DFT results

low-density non-crystalline InGaZnO4 (mass density 5.24 g/cm³), O atom (bonded to 2 In and 1 Zn at 1.90 to 2.09 Å), sample 5, generated by quenching, no defect introduced
functional: r²SCAN with semicore states
remark: such values missed their lab check; a learned potential made the glass
quadrupole coupling C_Q of ¹⁷O: 4.50 MHz